First-principles data

r2SCAN+rVV10 with HSE06 band edges run on Bi4Au3Sm3 in I-43d, Zr-on-Sm substitution (remark: 4f levels left out) finished: (+/0) charge transition level above the VBM = 0.77 eV, (+/0) charge transition level below the CBM = 0.00 eV
DFT-r2SCAN run on ZrHf2N4 in Cmcm, (001) surface plane, terminated by half a plane of ZrN, with N beneath finished: E_surf = 1.63 J/m^2
r2SCAN+rVV10 with HSE06 band edges run on AlInCu2Te4 in I-42m, Ni-on-Cu substitution (remark: further charges may be stable) finished: no. of unpaired electrons for defect charge +1 = 2, no. of unpaired electrons for defect charge 0 = 1, no. of unpaired electrons for defect charge -1 = 0.00
r2SCAN+rVV10 run on Sb2AsS2 in C2/m, (10-1) surface plane, S-terminated, with Sb beneath finished: outward relaxation of surface S atoms relative to the slab center = 0.27 Å